Computed values

| Crystal | Space group | Case | Theory | Remark | Result |
|---|---|---|---|---|---|
| rock-salt MgO | - | missing Mg atom neighboring a Ga dopant on a Mg site, q = 0, S = 1/2, approximate Cs symmetry | DFT-HSE06 | HSE06, which gave the structure, may spread the hole too far | net spin magnetization summed over all Ga sites 0.00 electrons; net spin magnetization summed over all Mg sites -0.02 electrons; net spin magnetization summed over all O sites 1.02 electrons |
| β-Ga₂O₃ | C2/m | Zr dopant on a Ga site neighboring a Zn dopant on a Ga site, q = +1, S = 1/2, 4-fold and 6-fold coordinated Ga sites with mean O–Ga distances of 1.84 and 2.00 Å, approximate C1 symmetry | DFT-HSE06 | - | net spin magnetization summed over all Ga sites -0.02 electrons; net spin magnetization summed over all O sites 1.02 electrons; net spin magnetization summed over all Zn sites 0.00 electrons; net spin magnetization summed over all Zr sites 0.00 electrons |